Relaxed structures from a DFT study of Y on Al's site next to Y on Al's site in Al2O3 (R-3c)

They can include metastable forms, forms that only their symmetry keeps from distorting, and reference structures, such as a clean host or a free molecule. Many lattices were held, and may come from another functional. Learned potentials proposed many of the starting structures, and made any amorphous part.

A supercell with the defect (74 Al, 114 O and 2 Y atoms, charge +1, net moment 1 μB), relaxed in HSE06:
190
Lattice="4.7596 10.9917 -4.3321 7.1393 -9.6178 -4.3321 -11.8989 -1.374 -4.3321" pbc="T T T"
Al -0.002 0.002 -11.082
Al -0.01 -2.744 -10.591
Al -2.38 1.353 -10.583
Al 2.379 1.373 -10.584
O -3.108 -5.382 -9.758
O -0.916 -4.135 -9.779
O -3.097 -2.864 -9.754
O 1.645 -2.861 -9.768
O -0.729 -1.257 -9.767
O 1.457 -0.002 -9.767
O 6.21 0.004 -9.752
O -0.719 1.264 -9.772
O -0.929 4.111 -9.754
O 4.024 -1.259 -9.748
O -3.299 -0.014 -9.746
O 4.029 1.265 -9.74
O -3.1 2.84 -9.74
O 1.65 2.841 -9.744
O -3.121 5.358 -9.742
Al -4.76 -5.5 -8.911
Al -0.001 -5.494 -8.913
Al -2.373 -1.377 -8.868
Al 2.371 -1.373 -8.938
Al 7.111 -1.375 -8.89
Al -4.747 2.72 -8.886
Al -0.004 2.743 -8.914
Al 4.752 2.741 -8.895
Al -2.424 6.847 -8.9
Al -4.751 -8.248 -8.425
Al -2.378 -4.13 -8.441
Al 2.393 -4.127 -8.444
Al -4.749 -0.016 -8.416
Al 0.005 0.011 -8.446
Al 4.761 0.004 -8.425
Al 9.488 -0.013 -8.409
Al -2.393 4.115 -8.426
Al 2.368 4.089 -8.43
Al -4.764 8.282 -8.402
O -3.835 -9.616 -7.584
O -6.391 -8.389 -7.587
O -1.66 -8.348 -7.574
O -4.043 -6.766 -7.589
O 0.716 -6.75 -7.571
O -6.227 -5.51 -7.597
O -1.466 -5.504 -7.59
O 3.304 -5.486 -7.579
O -4.045 -4.256 -7.602
O 0.752 -4.259 -7.598
O 5.489 -4.233 -7.583
O -1.571 -2.671 -7.649
O -6.434 -2.643 -7.587
O 3.116 -2.633 -7.589
O 7.863 -2.629 -7.577
O -3.876 -1.415 -7.612
O 0.957 -1.369 -7.624
O 5.677 -1.372 -7.584
O 10.442 -1.375 -7.616
O -6.389 -0.101 -7.564
O 3.119 -0.087 -7.594
O 7.857 -0.114 -7.574
O -1.639 -0.045 -7.63
O -4.037 1.497 -7.587
O 0.738 1.487 -7.585
O 5.492 1.468 -7.574
O 10.257 1.461 -7.615
O -6.215 2.74 -7.561
O 8.075 2.718 -7.579
O -1.449 2.764 -7.59
O 3.309 2.753 -7.576
O -4.038 4.011 -7.582
O 0.724 3.995 -7.58
O 5.497 3.951 -7.564
O -6.421 5.612 -7.614
O -1.696 5.595 -7.567
O 3.104 5.617 -7.599
O 0.823 6.786 -7.56
O -3.872 6.874 -7.606
O -6.42 8.128 -7.609
O -1.686 8.126 -7.572
O -4.024 9.742 -7.561
Al -4.803 -2.785 -6.767
Al 0.063 -2.795 -6.811
Al -2.39 1.429 -6.771
Al -4.77 5.495 -6.751
Al -7.096 -6.909 -6.739
Al -2.399 -6.874 -6.745
Al 2.368 -6.849 -6.73
Al 4.77 -2.745 -6.745
Al 9.518 -2.744 -6.746
Al -7.132 1.383 -6.721
Al 2.39 1.405 -6.74
Al 7.141 1.36 -6.724
Al 4.749 5.387 -6.704
Al -0.054 5.452 -6.728
Al -2.388 9.624 -6.728
Al -4.79 -5.5 -6.267
Al -0.027 -5.503 -6.255
Al 4.758 -5.509 -6.269
Al -7.115 -1.342 -6.25
Al 2.432 -1.294 -6.317
Al 0.011 2.746 -6.269
Al -9.518 2.757 -6.254
Al -2.389 6.877 -6.255
Al 2.274 6.872 -6.264
Al 2.344 -9.59 -6.249
Al 7.146 -1.376 -6.245
Al 4.786 2.719 -6.25
Al -4.758 2.759 -6.245
Al 7.165 6.789 -6.223
Y -2.296 -1.392 -5.917
O 4.031 6.825 -5.561
O -0.789 -4.004 -5.455
O 1.569 -2.78 -5.547
O 6.364 8.338 -5.515
O 4.024 -9.725 -5.425
O 1.64 -8.13 -5.394
O 6.407 -8.134 -5.436
O -0.931 -6.873 -5.405
O 3.839 -6.878 -5.415
O -3.144 -5.674 -5.425
O 1.655 -5.621 -5.426
O 6.406 -5.609 -5.422
O -5.598 -4.053 -5.438
O 4.034 -4.015 -5.425
O -3.495 -3.002 -5.401
O 6.21 -2.751 -5.42
O -8.065 -2.739 -5.409
O -10.217 -1.459 -5.353
O -5.49 -1.485 -5.41
O -0.236 -1.485 -5.4
O 4.036 -1.477 -5.421
O -7.865 0.127 -5.403
O 6.407 0.105 -5.418
O 1.734 0.175 -5.424
O -3.258 0.358 -5.382
O -10.442 1.386 -5.41
O -5.715 1.411 -5.393
O -0.921 1.36 -5.433
O 3.868 1.393 -5.4
O -7.882 2.65 -5.411
O 6.422 2.623 -5.408
O -3.094 2.721 -5.429
O 1.666 2.66 -5.421
O -5.492 4.244 -5.424
O -0.724 4.228 -5.412
O 4.031 4.232 -5.41
O -3.313 5.518 -5.416
O 1.446 5.496 -5.404
O 6.212 5.456 -5.364
O -0.75 6.753 -5.399
O 1.616 8.373 -5.392
Al 4.769 -8.244 -4.57
Al -2.457 -4.232 -4.582
Al -9.508 0.028 -4.551
Al 4.775 0.004 -4.567
Al 2.375 4.141 -4.567
Al -2.375 4.158 -4.577
Al 4.753 8.241 -4.57
Al 2.474 -4.25 -4.524
Al -4.839 0.042 -4.539
Al 0.134 0.13 -4.542
Al 2.39 -6.92 -4.078
Al -4.823 -2.805 -4.086
Al 4.757 -2.751 -4.101
Al -7.162 1.404 -4.082
Al -2.418 1.429 -4.096
Al 2.438 1.42 -4.084
Al 0.002 5.51 -4.087
Al 4.785 5.469 -4.066
Y 0.006 -2.773 -3.579
O -1.466 -0.058 -3.365
O 3.205 -5.461 -3.257
O 3.078 -2.879 -3.27
O -2.023 -2.82 -3.308
O -4.081 -1.24 -3.286
O 0.745 1.376 -3.262
O 3.12 5.409 -3.279
O 1.104 -4.448 -3.226
O 0.927 -0.964 -3.191
O -6.247 0.024 -3.235
O 3.354 0.043 -3.232
O -4.052 1.286 -3.205
O -1.651 2.868 -3.25
O 3.124 2.891 -3.241
O 0.932 4.153 -3.243
Al -2.479 -1.318 -2.377
Al 2.484 -1.328 -2.369
Al 0.001 2.799 -2.407
Al 0.067 0.057 -1.894
O -0.895 -1.403 -1.205
